a Ge dangling bond (backed by two Si and one Ge) with added Cl near the interface of SiO2 on relaxed Si0.25Ge0.75(001), 1.4 Å into the Si0.25Ge0.75 from interface 1 by HISS (remark: one site in one model; the site was built around H, so may be tight; a lower structure may be missing; not checked against measurements) → Eb(Cl) at constant q = 0 (vs. free Cl atom, Eb > 0 means bound) 2.96 eV, chlorine binding energy referenced to the free atom (Fermi energy at the Si₀.₂₅Ge₀.₇₅ valence-band maximum, positive if favourable) 2.91 eV, energy gain on capture of a neutral Cl atom from vacuum (Fermi level at the centre of the Si₀.₂₅Ge₀.₇₅ gap, positive if exothermic) 2.96 eV, energy cost of removing the bound Cl as a free atom with EF at the conduction band edge of Si₀.₂₅Ge₀.₇₅ 2.63 eV